DFT results

Mo2N (dimolybdenum nitride) in I4_1/amd, W_{i} migration | r²SCAN (remark: not checked against measurements; the host's order may not be its lowest; the perfect host can distort, which makes this less sure; a lower, rearranged form of the interstitial may be missing) | true interstitial energy above the ground-state configuration on a host lattice site 0.30 eV
CoSi2 (cobalt disilicide) in Fm-3m, Ag_{i} migration | RPBE on r²SCAN geometries (remark: not checked against measurements) | true interstitial energy above the ground-state configuration on a host lattice site 0.56 eV
Ti5Si3 (pentatitanium trisilicide) in P6_3/mcm, Mo_{i} migration | PBEsol on r²SCAN geometries (remark: not checked against measurements; a lower, disordered structure isn't counted) | true interstitial energy above the ground-state configuration on a host lattice site 0.15 eV